Simulation summary

We ran HSE06 ΔSCF on r²SCAN geometries on the (Ti_Al–Zn_Al) defect complex in AlN (charge 0, atom: Zn with 4 N at 2.00 to 2.07 Å, part of the defect) (remark: such values missed their lab check, which had only other elements) and found that its Zn 2p core-level binding energy shift relative to substitutional Zn on the Al site in charge state -1 is 0.64 eV.
We ran HSE06 ΔSCF on r²SCAN geometries on a Zn atom (with a share of the trapped electrons; neighbours O at 1.94, 1.94 and 2.03 Å; nearest metal Ga at 2.36 Å; 5.75 Å from the defect) at interstitial H (charge -1; as a hydroxyl; nearest metals Ga at 2.4 Å, Zn at 2.5 Å, Zn at 2.5 Å, Ga at 2.8 Å and Ga at 3.0 Å) in amorphous GaZnO_x (Ga/Zn = 1/1) (remark: not checked against measurements; a learned potential made the glass; metals trap two of the electrons; without the cell's charged background, about 0.2 eV higher per unit of positive charge) and found that its Zn 2p chemical shift in binding energy, referenced to the average of all Zn sites in the defect-free film is -0.76 eV.
We ran HSE06 ΔSCF on a Zn atom (bonded to 4 O at 1.89 to 2.02 Å; 2.6 Å from the defect's centre; 5.6 Å into the amorphous InGa3Zn2O8 from the interface) at an O vacancy (charge +2; 6.5 Å into the amorphous InGa3Zn2O8 from the interface) in a stack of amorphous Al2O3 on amorphous InGa3Zn2O8 (remark: atoms' shifts narrowly missed their lab check; one small model of the interface; includes a wider rearrangement of the stack; atoms move off their sites) and found that its Zn 2p binding energy shift relative to the average inside the defect-free amorphous InGa3Zn2O8 is 1.18 eV.
When a Zn atom (neighbours O at 1.92, 2.06 and 2.28 Å; H at 1.55 Å; nearest metal Zn at 3.26 Å; 1.55 Å from the defect) at interstitial H (charge -1; as H on metal; nearest metals Zn at 1.6 Å, Ga at 2.9 Å, Zn at 3.0 Å, Zn at 3.2 Å and Ga at 3.4 Å) in amorphous GaZnO_x (Ga/Zn = 1/2) is calculated with HSE06 ΔSCF on r²SCAN geometries (remark: not checked against measurements; a learned potential made the glass; usually not the lowest form at this charge; without the cell's charged background, about 0.2 eV higher per unit of positive charge), the Zn 2p chemical shift in binding energy, referenced to the average of all Zn sites in the defect-free film is -0.42 eV.
When a Zn atom (neighbours O at 1.94, 2.00, 2.09 and 2.20 Å; H at 1.81 Å; nearest metal Zn at 2.82 Å; 1.81 Å from the defect) at interstitial H (charge -1; as H on metal; nearest metals Zn at 1.8 Å, Ga at 1.8 Å, Zn at 2.2 Å, Zn at 2.5 Å and Zn at 2.7 Å) in amorphous In-Ga-Zn oxide (In:Ga:Zn = 1:1:4) is calculated with LAK ΔSCF on r²SCAN geometries (remark: not checked against measurements; a learned potential made the glass; usually not the lowest form at this charge; without the cell's charged background, about 0.2 eV higher per unit of positive charge), the Zn 2p chemical shift in binding energy, referenced to the average of all Zn sites in the defect-free film is 0.13 eV.
When the nearest metal to an H on metal at an O vacancy holding two H (charge 0) in amorphous indium gallium zinc oxide with an atomic ratio of In:Ga:Zn = 2:1:3 is calculated with LAK ΔSCF on r²SCAN geometries (remark: not checked against measurements; a learned potential made the glass), the ΔEB(Zn 2p) relative to the Zn average in the defect-free film (mean of 6 sites where the atom is Zn) is 0.25 eV, the minimum Zn 2p core-level binding-energy shift over 6 Zn sites (relative to the Zn mean in the defect-free film) is -0.20 eV, the ΔBE(Zn 2p) relative to the Zn mean in the defect-free film (max of 6 Zn sites) is 1.04 eV and the 1σ scatter in ΔEB(Zn 2p) over 6 sites where the atom is Zn is 0.51 eV.
We ran HSE06 ΔSCF on r²SCAN geometries on a Zn atom (neighbours O at 1.91, 1.94 and 2.03 Å; H at 1.65 Å; nearest metal Zn at 2.86 Å; 1.65 Å from the defect) at interstitial H (charge -1; as H on metal; nearest metals Zn at 1.7 Å, Zn at 1.7 Å, Zn at 2.1 Å, Zn at 2.6 Å and In at 3.1 Å) in amorphous In-Zn oxide (In:Zn = 1:5) (remark: not checked against measurements; a learned potential made the glass; usually not the lowest form at this charge; without the cell's charged background, about 0.2 eV higher per unit of positive charge) and found that its Zn 2p chemical shift in binding energy, referenced to the average of all Zn sites in the defect-free film is -0.09 eV.
When a Zn atom (neighbours O at 1.93, 1.94 and 1.94 Å; H at 1.66 Å; nearest metal Zn at 2.80 Å; 1.66 Å from the defect) at an O vacancy with one H 2.4 Å away (charge -1; as H on metal; the missing O was bonded to 3 In and 1 Ga; the metals nearest to the vacant site are Ga at 1.4 Å, In at 1.9 Å, In at 2.1 Å, In at 2.5 Å and Ga at 3.4 Å) in am-InGaZnO4 is calculated with HSE06 ΔSCF on r²SCAN geometries (remark: not checked against measurements; a learned potential made the glass; it may ionize in a larger cell; metals trap two of the electrons, and in HSE06 such forms are almost never as stable as charge +1; without the cell's charged background, about 0.2 eV higher per unit of positive charge), the Zn 2p chemical shift in binding energy, referenced to the average of all Zn sites in the defect-free film is -0.11 eV.